DFT results

r²SCAN with HSE06 band edges predicts that interstitial Tb in TbPO4 in I41/amd (remark: further charges may be stable) has an E_ZPL (electron capture, initial charge +2) of 4.07 eV, a lattice reorganization energy λ (e⁻ capture, initial q = +2) of 2.20 eV, a ⟨ħω⟩ (e⁻ capture, initial q = +2) of 31 meV, a classical barrier height E_b for radiationless electron capture at defect charge +2 of 0.39 eV, a peak photon energy emitted if electron capture by the +2 charge state is radiative of 1.86 eV and a free-to-bound emission linewidth at 300 K (electron capture in charge state +2) of 0.84 eV.
r²SCAN+rVV10 predicts that the (10-13) surface plane of Ba3OS2 in P-3m1 (outermost layer a half-occupied layer of O, subsurface Ba, from the bulk band edges) has an EA of 1.6 eV.
r2SCAN meta-GGA gives the (010) surface plane of Ti4Zn3Ga in Pmmm (outermost layer Ti2Zn2, subsurface Ti2ZnGa and, on the other side, outermost layer Ti2ZnGa, subsurface Ti2Zn2) a γ_avg of 1.79 J m-2 and a half the trace of the mean surface stress tensor (tensile positive) of 1.7 N/m.
r²SCAN+rVV10 gives the (101) surface of KEuCu2Te4 in P4mm (ending in Cu over Te) a vacuum work function of 5.0 eV.
r2SCAN meta-GGA gives a neutral missing La atom in B2 LaMg (La-rich conditions) an unrelaxed defect formation energy of 2.17 eV.
r²SCAN with HSE06 band edges gives substitutional Y on the Ba site in cubic barium difluoride in Fm-3m (growth conditions giving the lowest defect formation energy) a midgap formation energy of -2.69 eV.
r2SCAN meta-GGA predicts that the (111) surface of YCoC2 in Amm2 (ending in C over C and Y and, on the other side, ending in Co over Y) has a γ_avg of 1.65 J m-2 and a half the trace of the mean surface stress tensor (tensile positive) of 0.3 N/m.
r2SCAN meta-GGA gives the (10-11) surface plane of HoAu3Al7 in R-3c (outermost layer AuAl, subsurface Ho and, on the other side, outermost layer Al, subsurface Al and AuAl) a γ_avg of 1.39 J m-2 and a half the trace of the mean surface stress tensor (tensile positive) of 0.7 N/m.
CCSD(T) embedded in RPA+ gives C migration by the interstitial mechanism in Si (diamond-cubic, charge 0) (remark: The program warned of gap_may_close) a three-dimensional diffusion barrier of 0.62 eV.
r²SCAN+rVV10 predicts that the (110) surface plane of Ba7Al4Sb9 in Pmmn (outermost layer a half-occupied layer of Sb, subsurface Ba) has a surface energy per unit area of 0.7 J m-2.
HSE06 hybrid DFT predicts that a missing Ba atom in barium monotelluride in P63/mmc (remark: further charges may be stable) has a transition level ε(2+/0) measured from the VBM of 0.05 eV, a transition level ε(2+/0) measured down from the CBM of 1.96 eV, a transition level ε(0/2−) measured from the VBM of 0.49 eV and a transition level ε(0/2−) measured down from the CBM of 1.52 eV.
HSE06 hybrid DFT gives a defect pair of substitutional Ge on the La site and substitutional F on the O site in hexagonal lanthanum sesquioxide in P-3m1 a transition level ε(2+/0) measured from the VBM of 3.33 eV and a transition level ε(2+/0) measured down from the CBM of 1.98 eV.